DFT results

* clean and atomically smooth fcc Rh(211) surface, primitive surface cell: r²SCAN (remark: not checked against measurements) R_inter (fraction of electrons reflected into another band) 0.41